{"formula": "VSbS2", "sg": "C2/c", "xc": "r²SCAN", "magnitude of ms(V) with SOC [Bohr magnetons]": 1.58}